Computed values

Task: estimate the transition-state theory on rev-vdW-DF2//r2SCAN+rVV10 result for the reaction O-H* + PCl3 → O-PCl2* + HCl on amorphous SiO2 with 4.1 OH per nm² (1.45 nm² cell, gas at 10 Pa) (remark: this method missed its lab check on sticking probabilities; one patch of a glass that a learned potential made; the slab has a lower form).
Answer: Arrhenius activation energy for reaction from the adsorbed state (250 °C) 1.30 eV, log10 of the first-order rate constant for reaction of the adsorbed species, in s⁻¹, at 250 °C -0.3, decadic logarithm of the reverse reaction rate constant, k in s⁻¹, at 250 °C 1.3 and log10 γ (γ = reaction probability per collision) at 250 °C -11.7

Q: What does transition-state theory on optB88-vdW//r2SCAN+rVV10 give for the reaction Ru(EtCp)2 → C14H17Ru* + H* (by C-H scission; Ru(EtCp)2 = bis(ethylcyclopentadienyl)ruthenium) at a full inhibitor layer of iodoethane (bound by EtI → C2H4* + I* + ½ H2; 2.5 per nm²), less one molecule per cell, on clean (0001) facet of Ru (1.57 nm² surface unit cell, gas-phase pressure of 10 Pa) (remark: not checked against measurements; with estimated vibrations)?
A: The Arrhenius activation energy for reaction from the adsorbed state (250 °C) is 0.27 eV, the log10 of the first-order rate constant for reaction of the adsorbed species, in s⁻¹, at 250 °C is 10.5, the decadic logarithm of the reverse reaction rate constant, k in s⁻¹, at 250 °C is 6.4 and the log10 γ (γ = reaction probability per collision) at 250 °C is 0.0.

Q: What does transition-state theory on rev-vdW-DF2//r2SCAN+rVV10 give for the reaction [C4H10N]H* + RuO4 → [C4H10N]ORuO2(OH)* at a full inhibitor layer of butylamine (bound by BuNH2 → C4H11N*; 1.7 per nm²), less one molecule per cell, on amorphous Si3N4 film surface with NH2 and NH site densities of 4.3 and 4.3 nm⁻², respectively (1.16 nm² surface unit cell, gas-phase pressure of 10 Pa) (remark: not checked against measurements; a higher saddle may lie on the way; a lower path may exist; an unconfirmed saddle; its edge-sharing tetrahedra may be unusually reactive; one patch of a glass that a learned potential made; the adsorbed precursor is ionized, so this holds only at about one per cell; the slab has a lower form; with estimated vibrations)?
A: The Arrhenius activation energy for reaction from the adsorbed state (250 °C) is 0.86 eV and the log10 of the first-order rate constant for reaction of the adsorbed species, in s⁻¹, at 250 °C is 2.8.